- K1 Se1 Tl1 (P3m1): r2SCAN+rVV10 volume 34 A^3/atom
- Fe1 Ru1 Sn1 Zr1 (F-43m): r2SCAN+rVV10 volume 16 A^3/atom
- Nb2Mo3Ge3 (I4/m): r²SCAN enthalpy of formation -0.3 eV atom⁻¹
- Ba1 Cu6 O4 (P21/c), temperature: 300: Boltzmann equation in PET-MAD, on a structure that the potential relaxed and DFT didn't proportion of lattice thermal conductivity due to interband phonon tunnelling at room temperature (Boltzmann transport, machine-learned interatomic potential) 39.42 %, τ_4ph⁻¹/τ_tot⁻¹ for heat-carrying phonons at room temperature (machine-learned potential, Boltzmann equation) 12.4 %, MLIP-BTE mean free path Λ_50 at 50% thermal conductivity accumulation at room temperature 8.8 nm, a-axis lattice thermal conductivity at room temperature (BTE, machine-learned potential) 0.75 W m-1 K-1, MLIP-based phonon thermal conductivity in the b direction at room temperature from Boltzmann transport theory 0.92 W m-1 K-1, lattice thermal conductivity along [001] at room temperature obtained by solving the BTE with MLIP force constants 0.80 W m-1 K-1
- Ga2 Ge2 Ir2 Ru1 Zn1 (Pnn2), (102) facet: GGA-PBEsol (remark: may be polar) specific surface energy 1.9 J/m^2
- ScTe (P4/nmm): PBEsol with the coupling to phonons Sommerfeld coefficient 4.20 mJ/(mol K²)
- Au1 Si3 Sr2 (Fmmm): Meep, on r2SCAN extinction ratio of the wire-grid polarizer at 365 nm 30.8 dB, WGP transmittance T at λ = 365 nm 65 %
- Hg1 Te3 Tl1 Y1 (Cmcm), temperature: 300: Boltzmann equation in r2SCAN average phonon broadening relative to mode frequency at room temperature from the BTE with the r2SCAN functional 9.70 %
- ordered CdSe1.5S0.5 (P21), temperature: 600, bands: hse06, carriers: holes, doping: 19: phonons at Γ and the response to a field (r2SCAN+rVV10) ε_s (AMSET input) 15.0, effective polar optical phonon energy ħω_po 19 meV
- Rb4Re2O9 (C2/c): r2SCAN0 total (electronic + ionic) dielectric constant 7
- Li3 O12 W2 Y3 (Ia-3d): HSE total magnetic moment per atom 0.0 μB/atom
- Na2 Se3 Ti1 (C2/m): HSE computed minimum direct energy gap 1.77 eV